DFT results

Formula & System & Functional & Remark & Energy of reaction per attached molecule starting from the unfunctionalised substrate and the gas (negative if downhill) [eV] & Energy change per unit area on reaction of the gas with the uncoated surface (negative if energy is released) [eV/nm²] \\
\hline
bare Cu(111) surface & ordered monolayer of the thiol C6H6S (R-SH → RS* + ½ H2, R = phenyl), 5.21 molecules/nm², 2 per cell & rev-vdW-DF2 & not checked against measurements; without the metal adatoms that real thiolates bind & -1.12 & -5.8 \\